Computed values

wurtzite AlN:Mg (18.8% of cation sites) with compensating N vacancies (6.25% of N sites), fully relaxed Al39Mg9N45 supercell, one special quasi-random structure | DFT-HSE06 (remark: not checked against measurements) | a-axis lattice constant 3.178 Å | c-axis lattice constant 4.999 Å
Ni2CuSn (Fm-3m, No. 225), crystal structure from r2SCAN | r²SCAN+SOC (remark: the lattice has imaginary phonons at 295 K in one or more functionals) | ⟨v_F⟩ 6.78 ×10⁵ m/s
the gas-phase dissociative electron attachment e⁻ + SiEt(OMe)2 → SiEt(OMe)⁻ + OCH3 | CCSD(T)//ωB97X-D3(BJ) (remark: not checked against measurements) | thermochemical onset at 0 K 3.18 eV
CH group replacing one S atom in a suspended 1T-HfS2 monolayer | rev-vdW-DF2 (remark: depends on the cell's size; a carrier spreads over the cell; one charge is never the lowest in HSE06 (negative U); such values missed their lab check) | (1-/0) level relative to the valence band maximum 0.25 eV | (1-/0) level's depth below the conduction band minimum 0.97 eV | defect level ε(0/-1) with respect to the vacuum level -6.27 eV
I-precovered Ru(0001) (5.9 I per nm²) with adsorbed RuO2, lateral cell area: 1.02 nm² | r²SCAN+rVV10//rev-vdW-DF2 (remark: the same calculation in rev-vdW-DF2 missed its lab check on clean surfaces) | adsorption energy (negative values indicate binding) -4.36 eV | change in adsorption energy relative to the clean surface (positive = weaker binding) 1.15 eV
GaAs (F-43m), recoiling As atom, bonded to 4 Ga, 144-atom cell at 0 K, kicked about 3° off [111], 68° from pointing at a bonded neighbour, on a line that passes 2.1 Å from the Ga atom 4.2 Å ahead | r²SCAN molecular dynamics (remark: not checked against measurements) | excess energy of the relaxed damaged cell over the undamaged cell following a recoil of 11.9 eV 6.80 eV
rhombohedral BaTiO3 (R3m), B on Ti's site | DD-RSH-CAM (remark: this method missed its lab check) | (2+/3+) level relative to the valence band maximum 1.43 eV | (2+/3+) level's depth below the conduction band minimum 3.87 eV
rock-salt TiC (Fm-3m), N migration by the interstitial mechanism, path: the lowest for long-range travel | DFT-PBEsol (remark: not checked against measurements) | activation barrier for hopping 2.85 eV
one Ne atom on free-standing graphene with a 21.8° tilt boundary of pentagons and heptagons | RPBE-D3(0) on r²SCAN+rVV10 geometries (remark: r2SCAN+rVV10 missed its lab check on the few such cases measured; partly strain, at r2SCAN+rVV10's lattice constant) | energy of the penetration transition state with respect to the free gas 13.03 eV | activation energy for permeation from the physisorbed state 13.06 eV
third intermediate in the aqueous oxidation of the Ge-Si bond of Ge(SiH3)(OH)2-SiH3 (a cluster model of SiGe) by HO2⁻, 3 further explicit waters, etchant at 1 mol/L, multistep oxidation; at this point: with the bond broken and nothing in its place | ωB97M-V/SMD//B3LYP-D4 | IAO charge on the central Ge atom 0.36 e | IAO charge q(Si) of the leaving atom 1.01 e
amorphous InGaZnO4 with 6.9 OH per nm², C atom (in C2H7InNO; bonded to 3 H and N; one of 2 alike) of the adsorbed product of the step O-In(NMe2)2* + H2O → O-In(NMe2)(OH)* + HNMe2 (earlier: In(NMe2)3 monomer binds at O-H and loses NMe2 as HNMe2), coverage 0.86 per nm² | HSE06 ΔSCF on r²SCAN+rVV10 geometries (remark: its lab check passed, but had no case like this; one small patch, and a learned potential made the glass; the surface is metastable, as it has a lower form; the product may have lower forms) | carbon 1s ionisation energy referred to the adsorbate-free surface's vacuum level after calibration against a single measured line 290.83 eV
rearranged form of amorphous SiO2 with OH, recoil ejection of O from the surface, outward normal impulse on the oxygen atom, bound to the surface via 2 silicon neighbors and recessed 1.59 Å from the highest atom, recoil energy 12.58 eV, one trajectory in a 1.45 nm² cell at 0 K | r²SCAN molecular dynamics (remark: a learned potential made the glass) | normal kinetic energy of the O atom at 4.5 fs 10.48 eV | normal kinetic energy of the O atom at 9.73 fs 6.64 eV | normal kinetic energy of the O atom at 15.32 fs 3.99 eV | normal kinetic energy of the O atom at 23.79 fs 2.69 eV | normal kinetic energy of the O atom at 32.79 fs 1.98 eV | normal kinetic energy of the O atom at 44.79 fs 1.54 eV